1. Mg-Hf compound MgHf3 [I4/mmm]: r²SCAN ε_1 at 633 nm -2.1, ε_2 at 633 nm 21
2. strontium platinum arsenide (SrPtAs) [P-6m2]: r²SCAN ε_1 at 633 nm -5.6, ε_2 at 633 nm 6.2
3. strontium manganese carbide (SrMnC) [P4/nmm]: r2SCAN+rVV10 ε_1 at 633 nm -2.1, ε_2 at 633 nm 10
4. Zr3Cu [P4/mmm]: r²SCAN ε_1 at 633 nm -9.1, ε_2 at 633 nm 22
5. titanium ruthenium oxide (TiRuO4) [Cmmm]: r²SCAN ε_1 at 633 nm 1.4, ε_2 at 633 nm 5.8
6. Sr2Pd2Al3 [C2/m]: r²SCAN ε_1 at 633 nm -5.0, ε_2 at 633 nm 10
7. Mo-Pd-Cu compound MoPd6Cu [P4/mmm]: r²SCAN ε_1 at 633 nm -15, ε_2 at 633 nm 36
8. Y-Sc-Zn compound YSc5Zn6 [Immm]: r²SCAN ε_1 at 633 nm 0.74, ε_2 at 633 nm 17